{"compound": "isolated Sn adatom at the A-type step (square microfacet) of Zn(0001)", "method": "transition-state theory on PBEsol with r2SCAN+rVV10's prefactor", "remark": "the same calculation in r2SCAN+rVV10 missed its lab check on barriers", "ledge-diffusion hop rate per path along the step bottom at 25 °C [s⁻¹]": 1.5e+08, "ledge-diffusion hop rate per path along the step bottom at 100 °C [s⁻¹]": 9.9e+08, "ledge-diffusion hop rate per path along the step bottom at 250 °C [s⁻¹]": 8.9e+09, "ledge-diffusion hop rate per path along the step bottom at 400 °C [s⁻¹]": 3e+10}
{"compound": "a single Rh adatom at a close-packed step of Ag(100)", "method": "transition-state theory on RPBE with r2SCAN+rVV10's prefactor", "remark": "the same calculation in r2SCAN+rVV10 missed its lab check on barriers; the adatom is metastable, as it's lower once it enters or rearranges the surface", "ledge-diffusion hop rate per path along the step bottom at 25 °C [s⁻¹]": 12000, "ledge-diffusion hop rate per path along the step bottom at 100 °C [s⁻¹]": 620000, "ledge-diffusion hop rate per path along the step bottom at 250 °C [s⁻¹]": 5.6e+07, "ledge-diffusion hop rate per path along the step bottom at 400 °C [s⁻¹]": 6.8e+08}